Calculated properties

oxygen vacancy in TiN(111)/amorphous HfO2/TiN(111) capacitor stack with 5.2 nm⁻² of additional oxygen, site in the amorphous HfO2 film with 4 Hf bonds, 3.6 Å from the electrode's outermost plane at interface 1, 8.6×10¹³ cm⁻² by r²SCAN (remark: one site in one model; includes a wider rearrangement of the stack; not checked against measurements) → E_form (EF = electrode Fermi level, μ referenced to molecular O2) 6.05 eV, ΔE_scav for O from this site to an interstitial position in the bulk-like part of the electrode (< 0 favourable) 7.15 eV, oxygen scavenging energy of this site, with the O filling an existing N vacancy of the electrode (negative = favorable) 1.16 eV, O transfer energy from this site to the nearer interface (negative = favourable) 0.31 eV